| Formula | Symmetry | Theory | Result |
|---|---|---|---|
| monoclinic KLi₂Bi₃Se₆ | C2/m | r2SCAN+rVV10 | mean atoms-in-molecules (AIM) basin volume for K 18.9 Å^3; mean atoms-in-molecules (AIM) basin volume for Li 4.4 Å^3; mean atoms-in-molecules (AIM) basin volume for Bi 24.0 Å^3; mean atoms-in-molecules (AIM) basin volume for Se 36.2 Å^3 |
| C20H24N2O6 | P-1 | r2SCAN+rVV10 | mean atoms-in-molecules (AIM) basin volume for C 9.1 Å^3; mean atoms-in-molecules (AIM) basin volume for H 5.5 Å^3; mean atoms-in-molecules (AIM) basin volume for O 17.3 Å^3; mean atoms-in-molecules (AIM) basin volume for N 11.0 Å^3 |
| triclinic C₁₉H₂₄N₄O₃ | P1 | r2SCAN+rVV10 | mean atoms-in-molecules (AIM) basin volume for C 8.8 Å^3; mean atoms-in-molecules (AIM) basin volume for H 6.3 Å^3; mean atoms-in-molecules (AIM) basin volume for O 16.5 Å^3; mean atoms-in-molecules (AIM) basin volume for N 14.9 Å^3 |
| trigonal BiGaTeO₆ | P-31c | r2SCAN | mean atoms-in-molecules (AIM) basin volume for Bi 17.9 Å^3; mean atoms-in-molecules (AIM) basin volume for Ga 7.0 Å^3; mean atoms-in-molecules (AIM) basin volume for Te 8.5 Å^3; mean atoms-in-molecules (AIM) basin volume for O 13.7 Å^3 |